Simulation summary

When the neutral magnesium vacancy (site 1 of 2) in ordered MgSn0.5Ge0.5O3 (space group R3, no. 146) (40-atom cell, from the pure elements) is calculated with PBE (remark: doubtful: it includes the strain energy of another functional's geometry), the formation energy is 8.90 eV. We ran SevenNet-l3i5 (machine-learned potential) on GaAl2 (space group C2/m, no. 12) and found that its formation energy is 0.02 eV/atom. We ran PBEsol on the neutral germanium vacancy (site 4 of 9) in ordered Ge0.9Sn0.1 (space group R3m, no. 160) (30-atom cell) and found that its density of states within about 0.4 eV of the Fermi level is 0.238 states/eV per atom. We ran PBEsol+D3(BJ) on a sheet of In3GaTeSe3 (space group Cm) (1 layer) (remark: doubtful: it includes the strain energy of another functional's geometry) and found that its formation energy is -0.28 eV/atom. When the alpha-iron(001) surface (4.2 Å film) is calculated with PBE, the net magnetic moment is 2.77 μB/atom. When the (11-20) surface of MgZnO2 (space group P3m1) (4.9 Å film) is calculated with PBE, the mean distance to the nearest neighbour is 1.926 Å, the distance between the film's outermost nuclei is 3.324 Å and the shortest distance between two atoms is 1.886 Å. We ran PBE on boron replacing silicon in lithium disilicate (space group P2, no. 3) (1 in 8) and found that its lattice constant a is 5.861 Å, its lattice constant b is 4.794 Å, its lattice constant c is 7.851 Å, its mean distance from the doped site to its 4 nearest neighbours is 1.482 Å and its change in volume per atom is -2.477 %. We ran LAK on ordered In0.2Ga0.2Al0.6P0.4As0.6 (space group Cm, no. 8) and found that its computed band gap is 2.14 eV.